Crystal & Theory & Remark & Result \\
\hline
Ag(100) on PrCuS2(011) & r2SCAN+rVV10 with HSE06 band edges & this method failed a lab check: a barrier's change between two metals on one substrate; 4f levels left out & electron barrier 0.811 eV; hole barrier 1.25 eV \\
V(111) on InSe(0001) [P-6m2] & r2SCAN+rVV10 with HSE06 band edges & this method failed a lab check: a barrier's change between two metals on one substrate & electron barrier 0.651 eV; hole barrier 0.450 eV \\
Pm-3m HoHg(110) on P3m1 CuScS2(11-20) & r2SCAN+rVV10 with HSE06 band edges & this method failed a lab check: a barrier's change between two metals on one substrate; 4f levels left out & electron barrier 0.382 eV; hole barrier 1.47 eV \\
Ti5Ge3 on top of Ge(100) & r2SCAN with HSE06 band edges & - & electron barrier 0.573 eV; hole barrier 0.0798 eV \\
P63/mmc TaS2(0001) on I-42m Cu2HgGeS4(001) & r2SCAN+rVV10 with HSE06 band edges & this method failed a lab check: a barrier's change between two metals on one substrate & electron barrier 0.624 eV; hole barrier 0.460 eV \\
Ag(111) on Mg4Nb2O9(0001) & r2SCAN+rVV10 with HSE06 band edges & this method failed a lab check: a barrier's change between two metals on one substrate & electron barrier 2.07 eV; hole barrier 3.18 eV \\
I4/mmm TiAl3(101) on P-3m1 HfS2(0001) & r2SCAN+rVV10 with HSE06 band edges & this method failed a lab check: a barrier's change between two metals on one substrate & electron barrier 0.232 eV; hole barrier 1.61 eV \\
Ir(111) on Al2TiO5(010) & r2SCAN+rVV10 with HSE06 band edges & this method failed a lab check: a barrier's change between two metals on one substrate & electron barrier 1.28 eV; hole barrier 3.45 eV \\
Cu(100) on Lu2WO6(001) & r2SCAN+rVV10 with HSE06 band edges & this method failed a lab check: a barrier's change between two metals on one substrate & electron barrier 0.951 eV; hole barrier 3.79 eV \\
Ni(111) on Y2SiO5(001) (X2 oxyorthosilicate structure) & r2SCAN+rVV10 with HSE06 band edges & - & electron barrier 3.48 eV \\
ThIr5(10-10) on SrBi2Ta2O9(110) & r2SCAN+rVV10 with HSE06 band edges & this method failed a lab check: a barrier's change between two metals on one substrate & electron barrier 0.277 eV; hole barrier 3.46 eV \\
NbGe2(10-10) on LaOF(100) & r2SCAN+rVV10 with HSE06 band edges & this method failed a lab check: a barrier's change between two metals on one substrate & electron barrier 2.68 eV; hole barrier 3.71 eV \\